Calculated properties

[HSE] α-quartz SiO₂, B_Si-Liᵢ associate, charge -1, spin 1/2, about C1 symmetry, nucleus: B with 4 O at 1.43 to 1.50 Å and 1 Li at 2.42 Å, part of the defect, 4.84 Å from the atom with the most spin (remark: this charge is never the stable one): ¹¹B nuclear quadrupole coupling eQV_zz/h = -0.67 MHz, EFG asymmetry parameter η = 0.65, Voronoi atomic spin population ρ = 0.000 electrons
[HSE] alpha-Al₂O₃, Nb_Al, charge 0, spin 1, about C3 symmetry, nucleus: Nb with 6 O at 2.04 to 2.13 Å, part of the defect and with the most spin: Voronoi atomic spin population ρ = 1.508 electrons, integrated s spin density inside the atomic PAW sphere = 0.010 electrons, net p-electron spin within the atom's projector augmented-wave sphere = 0.013 electrons, integrated d spin density inside the atomic PAW sphere = 1.506 electrons
[ωB97M-V/SMD//B3LYP-D4 with no outer waters] aqueous-phase [Ce(C₃H₅O₃)(H₂O)₇]2+, tricapped trigonal prismatic, doublet, ligand bound by 1 alcohol OH and 1 carboxyl O, protonated at coordinated alcohol O; ligand, in any protonation state: L-lactate: Ce–O(carboxy) WBI = 0.43, Ce–ligand alcohol OH Wiberg bond index = 0.32, minimum Ce–water Wiberg bond order = 0.26, largest Ce–water Wiberg bond order = 0.29
[r²SCAN+rVV10] (001)-oriented ferroelectric PbZr₀.₅Ti₀.₅O₃ film (P4mm) sandwiched between short-circuited cobalt-terminated CoAl(001) electrodes, 17 cation planes thick, ending in PbO, ordered alloy, CsCl-type CoAl strained to fit the film, abrupt single-domain model, planes counted from the interface that the polarization points away from (remark: not checked against measurements): PDOS of cation plane 7 at the Fermi level = 2.7e-05 per eV per cation, PDOS of cation plane 8 at the Fermi level = 2e-06 per eV per cation, PDOS of cation plane 9 at the Fermi level = 6.9e-06 per eV per cation, PDOS of cation plane 10 at the Fermi level = 2.3e-06 per eV per cation, PDOS of cation plane 11 at the Fermi level = 4.1e-05 per eV per cation, PDOS of cation plane 12 at the Fermi level = 6.8e-05 per eV per cation
[harmonic transition-state theory on rev-vdW-DF2] H abstraction from CH₃CH₂I* to give CH₃CHI* and H* on Ru(0001) bearing 1.3 PhEt per nm², 1.59 nm² cell, PhEt: ethylbenzene (remark: this method missed its lab check on clean surfaces' barriers; further bonds break past the saddle): log10(k_f/s⁻¹) at 200 °C = 0.4, log10(k_f/s⁻¹) at 300 °C = 2.6, log10(k_f/s⁻¹) at 400 °C = 4.2
[r²SCAN+rVV10] reconstructed clean β-Ga₂O₃(010) surface after adsorption of 10.2 HCl molecules per nm², surface unit cell of 1.37 nm² (remark: a rebuilt layer, which a real surface needn't reach; from a provisional projection): mean Cl-Ga ICOHP for added chlorine bonded to 1 Ga = -6.53 eV, mean ICOBI per Cl–Ga bond, added Cl with 1 Ga neighbours = 0.83
[transition-state theory on rev-vdW-DF2//r²SCAN+rVV10] unpassivated TiN(100) surface, reaction TaCl5 → TaCl4* + Cl* (dissociative adsorption), surface cell area 1.16 nm² (remark: r2SCAN+rVV10 missed its lab check on barriers): log k (base 10, s⁻¹) referenced to the adsorbed state, T = 100 °C = -1.2, log k (base 10, s⁻¹) referenced to the adsorbed state, T = 200 °C = 1.8, log k (base 10, s⁻¹) referenced to the adsorbed state, T = 300 °C = 3.7, log k (base 10, s⁻¹) referenced to the adsorbed state, T = 400 °C = 5.0
[r²SCAN-D4/SMD//B3LYP-D4 with no outer waters] aqueous conversion of [Zr(C2H5O2)(OH)(H2O)5]²⁺ (distorted capped octahedral, singlet, ligand bound by 1 alcohol O, protonated at alcohol O) to [Zr(C2H5O2)(OH)(H2O)6]²⁺ (dodecahedral, singlet, ligand bound by 1 alcohol O, protonated at alcohol O), balanced by liquid water; ligand, in any protonation state: ethylene glycol (remark: not checked against measurements): standard-state Gibbs free energy change (25 °C) = 9.2 kJ mol⁻¹
[HSE] O vacancy with 2 N in place of 2 O beside it near the interface of Al2O3 on GaN(0001), 0.8 Å inside the a-Al₂O₃ layer, measured from interface 1 with the Ga-face (0001) of GaN (remark: one site in one model; involves a charge at which two N have bonded as N2 or its anion; the defect moves or rebonds away from this site): net spin magnetic moment in charge state +4 = 0.00 μB
[harmonic transition-state theory on r²SCAN+rVV10//rev-vdW-DF2] cleavage of SiH₄* into SiH₃* + H* on a NiSi₂(111) slab terminated by Si and pre-covered by 1.7 PF₃ per nm², 1.15 nm² surface supercell (remark: the same calculation in rev-vdW-DF2 missed its lab check on clean surfaces' barriers; an adsorbed state may be short-lived): log10 of the backward rate constant in site⁻¹ s⁻¹ at 300 °C and unit coverages = -1.5
[HSE] ferroelectric orthorhombic HfO₂, N_O-N_O associate, charge -1, spin 1/2, on the O site with 3 Hf at a mean 2.10 Å and the O site with 4 Hf at a mean 2.18 Å, about C1 symmetry, nucleus: O with 3 Hf at 2.02 to 2.16 Å, 2.71 Å from the atom with the most spin (remark: this charge is never the stable one; the electron may be partly the host's own): Fermi contact hyperfine coupling a_iso of ¹⁷O = -9.23 MHz, A_dip(¹⁷O) (A∥ = A_iso + 2A_dip) = -5.25 MHz, ¹⁷O quadrupole coupling constant = 1.88 MHz, EFG asymmetry parameter η = 0.49, Voronoi atomic spin population ρ = 0.029 electrons, integrated s spin density inside the atomic PAW sphere = 0.001 electrons
[HSE] O vacancy plus H close to the interface between orthorhombic-phase Hf₀.₅Zr₀.₅O₂(100) and amorphous SiO₂, 1.9 Å into the a-SiO₂ from interface 1 (remark: one site in one model; this method missed its lab check): A_iso(29Si) of the atom with the highest spin population, q = 0 = -932.5 MHz
[HSE] monoclinic ZrO₂ (space group P2₁/c), Ga_Zr-Nb_Zr associate, most stable geometry for each charge state (remark: the pair may not be bound; the supercell may bias an open shell's anisotropy; its two charges lie on unlike sites or axes; not checked against measurements): thermodynamic transition level ε(-1/-2) relative to the valence band maximum at a hydrostatic volumetric strain of -1.5% = 4.731 eV, thermodynamic transition level ε(-1/-2) relative to the valence band maximum at a hydrostatic volumetric strain of +1.5% = 4.619 eV, defect level E(-1/-2) − E_v, (001) biaxial strain of -2% = 4.922 eV, defect level E(-1/-2) − E_v, (001) biaxial strain of +2% = 4.462 eV, defect level E(-1/-2) − E_v, uniaxially stressed along [100] to -1% strain = 4.724 eV, defect level E(-1/-2) − E_v, uniaxially stressed along [100] to +1% strain = 4.609 eV
[rev-vdW-DF2] reaction Al(dmap)* → Al* + dmap* on Al/Cu-terminated η2-CuAl(001) (axes b < c < a), dmap: 1-dimethylamino-2-propoxide (remark: DFT didn't follow the whole path): length of the breaking Al-N bond in the transition state = 2.54 Å, magnitude of the TS imaginary frequency with the slab atoms held fixed = 26 1/cm, Q_ads^TS (Bader, net) = -0.64 e, zero-point energy correction to the forward activation energy = -0.06 eV
[harmonic transition-state theory on rev-vdW-DF2] reaction H2* → 2 H* on Si-terminated IrSi(011) (axes b < a < c) precovered with 8.9 Cl per nm², 1.57 nm² surface supercell (remark: this method missed its lab check on clean surfaces' barriers): log10(k_f/s⁻¹) at 200 °C = 13.0, log10(k_f/s⁻¹) at 300 °C = 13.0, log10(k_f/s⁻¹) at 400 °C = 13.0, log10 of the backward rate constant in site⁻¹ s⁻¹ at 300 °C and unit coverages = 4.3, log10(s_r) at 300 °C, with s_r the reactive sticking coefficient without blocking by the layer = -1.4
[LAK on r²SCAN geometries] In-Ga-O in the amorphous phase (In:Ga at. ratio 3:1), Ga atom (bonded to 5 O; 2.88 Å from the defect) at interstitial H (charge -1; as H on metal; nearest metals Ga at 1.7 Å, In at 2.3 Å, Ga at 2.9 Å, Ga at 3.2 Å and In at 3.3 Å) (remark: such values missed their lab check; a learned potential made the glass; usually not the lowest form at this charge; the sign means little, as η is near 1): ⁷¹Ga NMR quadrupolar coupling parameter C_Q = -11.8 MHz
[HSE06 ΔSCF on r²SCAN geometries] amorphous InGaZnO4, Ga atom (neighbours O at 1.90, 1.90, 1.94 and 2.03 Å; H at 1.66 Å; nearest metal Ga at 2.82 Å; 1.66 Å from the defect) at an O vacancy holding one H (charge -1; as H on metal; the missing O was bonded to 2 Ga and 1 Zn; nearest metals Ga at 1.4 Å, Zn at 1.9 Å, Ga at 2.3 Å, Ga at 3.0 Å and Zn at 3.4 Å) (remark: not checked against measurements; a learned potential made the glass; it may ionize in a larger cell; metals trap two of the electrons, and in HSE06 such forms are almost never as stable as charge +1; without the cell's charged background, about 0.2 eV higher per unit of positive charge): E_B(Ga 2p) − ⟨E_B(Ga 2p, defect-free film)⟩ = -0.23 eV
[r²SCAN+rVV10] a-La₂Si₂O₇, reaction Si-O + CH3OH → Si-OCH3 + H-O of one molecule with one Si-O bond, FS, typical bond of 1.64 Å, Si bonded to 4 O, leaving O to 1 Si and 2 La at 95° and 118° to it (remark: a learned potential made the glass; other bonds change too; the molecule splits at another bond first): Si–O distance (attacked atom to leaving atom) = 3.27 Å, Si–O distance (attacked atom to the molecule's O) = 1.72 Å, separation between the incoming molecule's O and the transferred H = 2.82 Å, distance of the transferred hydrogen atom from the leaving oxygen atom = 0.98 Å
[r²SCAN] α-quartz GeO2 (space group P3121), Al on Ge's site, net spin 1 μB at charge 0 and 0 μB at charge -1 (remark: from an extrapolated curve; such values missed their lab check): Franck–Condon shift d_FC in charge state 0, from the geometry of charge state -1 = 0.54 eV, Huang-Rhys parameter for charge state 0, from the relaxed geometry of charge state -1 = 13
[rev-vdW-DF2 on r²SCAN+rVV10 geometries] a-TeO₂, reaction Te-O + NH3 → Te-NH2 + H-O of one molecule with one Te-O bond, single site chosen for a low-energy product: bond length 2.12 Å, Te under attack with 4 O neighbors, departing O with 2 Te neighbors and a bond angle of 141° (remark: the same calculation in r2SCAN+rVV10 missed its lab check on reaction energies; a learned potential made the glass; other bonds change too): energy of the product minus that of the free molecule plus the empty glass = -0.26 eV
[r²SCAN on HSE06 geometries] 4H-SiC (space group P63mc), Si on C's site next to Ti on Si's site, 4H polytype, charge +3, spin 1/2, on the quasi-cubic site of C and the quasi-cubic site of Si, about Cs symmetry, nucleus: C with 4 Si at 1.87 to 1.90 Å, 3.74 Å from the atom with the most spin, mean of 2 alike (remark: the ground state is unsure; in a test radical the isotropic part was over 25% off the all-electron value): isotropic ¹³C hyperfine coupling constant = 4.04 MHz, b(¹³C) (where A∥ = a + 2b) = 1.59 MHz
[r²SCAN+rVV10//rev-vdW-DF2] HI* decomposition into H* + I* on cobalt/silicon-terminated CoSi(100) with 6.0 I per nm² already adsorbed, 1.17 nm² surface supercell (remark: not checked against measurements; the slab's lower magnetic state isn't used): reaction energy relative to isolated adsorbed species, without coadsorbate interactions = -0.17 eV
[harmonic transition-state theory on RPBE//rev-vdW-DF2] SiH₃CH₃* → CH₃* + SiH₃* on the Si-terminated HfSi(210) surface (b < c < a): log10(k_f/s⁻¹) at 200 °C = -0.9, log10(k_f/s⁻¹) at 300 °C = 1.5, log10(k_f/s⁻¹) at 400 °C = 3.1, log10 of the backward rate constant in site⁻¹ s⁻¹ at 300 °C and unit coverages = 8.5, log₁₀ of the surface reaction probability per collision from the gas phase at 300 °C = -11.3
[rev-vdW-DF2] AlHCl on Al/Ru-terminated RuAl(110) (remark: this method missed its lab check): reaction energy for formation from Al(s) and HCl(g) = -3.34 eV
[HISS] O-deficient site (V_O) with added F close to the a-HfO₂/a-Al₂O₃ interface, 1.9 Å into the a-Al₂O₃ from interface 1 (remark: one site in one model; shallow levels aren't counted): only stable charge state within the gap of amorphous HfO₂ = 1 e
[rev-vdW-DF2] AlH3(N(CH3)3) adsorbed on Al/Rh-terminated RhAl(110) precovered with 5.9 Cl per nm², 1.01 nm² surface supercell (remark: the layer rearranges into a higher form than its reference, and a lower one may exist): minimum bond length from adsorbed-species aluminum to surface rhodium = 2.48 Å, shortest bond from adsorbate Al to surface Al = 2.59 Å, minimum bond length from adsorbed-species hydrogen to surface aluminum = 1.83 Å, minimum bond length from adsorbed-species hydrogen to surface rhodium = 1.67 Å, r(Al–N) within the adsorbate = 2.00 Å, r(C–N) within the adsorbate = 1.50 Å
[HSE06 on r²SCAN geometries] a-In–Ga–Zn–O with cation ratio In:Ga:Zn = 2:1:2, Zn atom (bonded to 4 O; 3.93 Å from the defect) at an O vacancy with one H 2.2 Å away (charge -1; as H on metal; the missing O was bonded to 1 In and 3 Zn; the metals nearest to the vacant site are Zn at 1.5 Å, In at 1.9 Å, Zn at 2.4 Å, Zn at 2.5 Å and Zn at 3.7 Å) (remark: such values missed their lab check; a learned potential made the glass; metals trap two of the electrons, and in HSE06 such forms are almost never as stable as charge +1): ⁶⁷Zn C_Q = 14.4 MHz
[harmonic transition-state theory on RPBE//rev-vdW-DF2] reaction Rh(EtCp)(chd)* → Rh(cyclo[CH2CHCHCHCHCH])(EtCp)* + H* on Rh(211), chd: 1,3-cyclohexadiene (remark: an adsorbate's ring lies on the surface, and has nearly left its metal; further bonds break past the saddle): log10(k_f/s⁻¹) at 200 °C = 8.0, log10(k_f/s⁻¹) at 300 °C = 8.9, log10(k_f/s⁻¹) at 400 °C = 9.6
[PBE0-D3(BJ)/SMD//B3LYP-D4] OH⁻-induced Si-Si cleavage of Si(OSiH₃)(SiH₃)₂-SiH₃ in water (a cluster model of the Si side of the Si/native oxide interface), extra explicit waters: 3, etchant: 1 M, mechanism: associative (remark: this method missed its lab check; the change with temperature is unreliable): log10 of the per-bond transition state theory rate in s⁻¹ at 80 °C in 1 M etchant = 5.9
[ωB97M-V//ωB97X-D3(BJ)] intermediate in the gas-phase ligand-exchange reaction WO₂Cl₂ + BBr₃ → WO₂BrCl + BBr₂Cl, singlet, whose only reacting bonds are the old W-Cl and the new W-Br, off the path (remark: not checked against measurements): ΔH(298 K) relative to separated reactants = -99.0 kJ mol⁻¹
[harmonic transition-state theory on rev-vdW-DF2] fragmentation of surface-bound Al(C₂H₅)₃ into surface-bound Al(C₂H₅)₂ and C₂H₅ on IrAl(110) with Al/Ir termination and a pre-existing Ir adlayer of 15.6 atoms nm⁻², 1.02 nm² surface supercell (remark: this method missed its lab check on clean surfaces' barriers; no saddle, as the path falls straight to the products; may be too fast, as any rise to the separated fragments isn't counted): log₁₀ of the surface reaction probability per collision from the gas phase at 300 °C = 0.0
[r²SCAN] In-Zn-O in the amorphous phase (In:Zn at. ratio 1:2), O atom (bonded to 2 In and 2 Zn; 2.95 Å from the defect) at an O vacancy with two H 4.3 Å away (charge 0; as two H on metals; the missing O was bonded to 4 In; the metals nearest to the vacant site are In at 2.2 Å, In at 2.7 Å, In at 2.7 Å, In at 2.9 Å and Zn at 3.0 Å) (remark: not checked against measurements; a learned potential made the glass; includes a lasting rearrangement of the glass; with the core hole its sign may differ): initial-state O 1s core-level shift (CLS) from the mean O binding energy in the defect-free film = 0.51 eV, defect-induced initial-state shift in the O 1s binding energy of the same atom = 0.08 eV